Simulation summary

CsVBr3 (#194) (+3% biaxial strain in the (10-10) plane) was studied in PBEsol (remark: not the ground state), where its lowest zone-centre optic mode frequency (negative when imaginary) equals 17.57 cm-1. Within PBE+D3(BJ), silver iodide-IV (+3% biaxial strain in the (001) plane, other dimensions held) is found to have a lowest zone-centre optic mode frequency (negative when imaginary) of 15.71 cm-1. Within PBE, wurtzite boron phosphide (#186) (+2% biaxial strain in the (0001) plane, other dimensions held) is found to have a lowest zone-centre optic mode frequency (negative when imaginary) of 213.8 cm-1 and an average ε∞ of 9.093. Experiment gives unstrained BP (zinc-blende, F-43m) an electronic permittivity of 8.2. HfNb3 (P-6m2) was studied in PET-OMAD-S (machine-learned potential), where its lowest zone-centre optic mode frequency (negative when imaginary) equals -88.42 cm-1. InGa5As6 (#156) (-2% uniaxial strain along [0001]) was studied in PBEsol, where its lowest zone-centre optic mode frequency (negative when imaginary) equals 32.38 cm-1. Within PBE+D3(BJ), WMoS4 (#187) (+1.5% biaxial strain in the (0001) plane) is found to have a lowest zone-centre optic mode frequency (negative when imaginary) of 32.96 cm-1. Within LDA, GaAlNAs (#156) (remark: doubtful: differences from other cells or methods may come from unequal k-meshes, smearings or other settings) is found to have a lowest zone-centre optic mode frequency (negative when imaginary) of 92.03 cm-1. hexagonal molybdenum phosphide was studied in PBE, where its lowest zone-centre optic mode frequency (negative when imaginary) equals 396.2 cm-1. MgAlSi (#129) was studied in r2SCAN, where its lowest zone-centre optic mode frequency (negative when imaginary) equals 136.5 cm-1. C (Fmmm) (+4.5% shear strain between [010] and [001]) was studied in GFN1-xTB (tight binding), where its lowest zone-centre optic mode frequency (negative when imaginary) equals 764.9 cm-1. Within PET-OMat-S (machine-learned potential), RuCo3Si8 (#65) is found to have a lowest zone-centre optic mode frequency (negative when imaginary) of 80.06 cm-1. Within MACE-MPA-0+D3(BJ) (machine-learned potential), TiSnS3Se (#156) (+2.4% biaxial strain in the (0001) plane) is found to have a lowest zone-centre optic mode frequency (negative when imaginary) of 28.25 cm-1. hcp Pd (P63/mmc) (+2% biaxial strain in the (10-10) plane) was studied in r2SCAN, where its lowest zone-centre optic mode frequency (negative when imaginary) equals 37.96 cm-1. ZrNb2CN2 (#156) was studied in PET-OMAD-S (machine-learned potential), where its lowest zone-centre optic mode frequency (negative when imaginary) equals 114.1 cm-1. hcp Hf (P63/mmc) (+1.5% biaxial strain in the (10-10) plane) was studied in r2SCAN, where its lowest zone-centre optic mode frequency (negative when imaginary) equals 77.95 cm-1. Within MACE-MPA-0 (machine-learned potential), InGa3Al2Sb6 (#8) is found to have a lowest zone-centre optic mode frequency (negative when imaginary) of 38.15 cm-1. SrAl4 (#139) (+3% uniaxial strain along [001], other dimensions held) was studied in PBE, where its lowest zone-centre optic mode frequency (negative when imaginary) equals 69.93 cm-1. Within PBE, AgTaS3 (#161) is found to have a lowest zone-centre optic mode frequency (negative when imaginary) of 41.90 cm-1. rutile magnesium fluoride (#136) (-1.2% biaxial strain in the (001) plane) was studied in PBE+D3, where its lowest zone-centre optic mode frequency (negative when imaginary) equals 32.13 cm-1. CuGa5Se8 (#216) (on the lattice of CuAl5Se8) was studied in SevenNet-l3i5 (machine-learned potential), where its lowest zone-centre optic mode frequency (negative when imaginary) equals 32.51 cm-1. MgZn3O4 (#121) (+1.5% biaxial strain in the (001) plane) was studied in PBE, where its lowest zone-centre optic mode frequency (negative when imaginary) equals 139.4 cm-1. LiBiO3 (R-3) was studied in PBEsol, where its lowest zone-centre optic mode frequency (negative when imaginary) equals 88.41 cm-1, its average ε∞ equals 5.072 and its static refractive index n(0) averaged over directions equals 2.252. GaSbTe3 (R3m) was studied in LDA, where its lowest zone-centre optic mode frequency (negative when imaginary) equals 43.03 cm-1. Within PBEsol, LuGaPAs (Pmm2) is found to have a lowest zone-centre optic mode frequency (negative when imaginary) of 47.34 cm-1.